{"formula": "orthorhombic La3CaS4", "sg": "Cmmm", "xc": "DFT-r2SCAN", "width of the photon-energy range with hyperbolic dispersion [eV]": 0.00, "interband ε2 averaged over 800–2500 nm": 9.8}
{"formula": "rhombohedral GaLi4", "sg": "R-3m", "xc": "DFT-r2SCAN", "width of the photon-energy range with hyperbolic dispersion [eV]": 0.00, "interband ε2 averaged over 800–2500 nm": 34}